Calculated properties

- hexagonal La₂O₃ (P-3m1), Oᵢ–Hf_La pair, charge +2, spin 1/2, about C1 symmetry, nucleus: La with 8 O at 2.34 to 3.03 Å, 2.77 Å from the atom with the most spin: HSE06 (remark: the isotropic part lacks core polarization) isotropic HFCC for lanthanum-139 -16.0 MHz, anisotropic ¹³⁹La hyperfine coupling constant b (A∥ = a + 2b) -1.08 MHz